First-principles data

a-SiO2 (4.1 OH/nm²), band of the symmetric C-H stretch of CH2 bonded to C and N (one mode per cell) at the reacting site after the step (O)2Hf(NEtMe)2* + H2O → (O)2Hf(NEtMe)(OH)* + HNEtMe (earlier: Hf(NEtMe)4 binds at O-H and loses NEtMe as HNEtMe, then the grafted group loses NEtMe as HNEtMe to another O-H), A_cell = 1.5 nm² / rev-vdW-DF2 (remark: such values missed their lab check in r2SCAN+rVV10; one small patch, and a learned potential made the glass; the product may have lower forms) / vibrational frequency in the harmonic approximation: 2895 cm^-1
p(2×2)-O on Ru(0001) at a quarter monolayer in hcp hollows, band of the symmetric C-H stretch of CH3 bonded to Si (3 modes per cell) at the reacting site after the step SiMe3(NMe2) → SiMe3* + NMe2*, A_cell = 1.0 nm² / r2SCAN+rVV10 (remark: such values missed their lab check in r2SCAN+rVV10; the product may have lower forms) / ω_harm (intensity-weighted mean): 3007 cm^-1 / anharmonic wavenumber estimated from a Morse potential: 2880 cm^-1 / harmonic wavenumber after deuteration (H → D): 2160 cm^-1